Simulation summary

We ran DFT (PBEsol) on a perovskite-type SrTiO$_{3}$/LaAlO$_{3}$ superlattice with (001) interfaces (3:1 cation layers per repeat, no external stress) (remark: not checked against measurements) and found that its ΔE vs. 0.75 SrTiO$_{3}$ (perovskite) + 0.25 LaAlO$_{3}$ (perovskite) is 20.2 meV per formula unit.